Simulation summary

We ran GGA-PBE on a sheet of NbReS4 (+1.6% biaxial strain in its plane) and found that its electron affinity is 4.71 eV.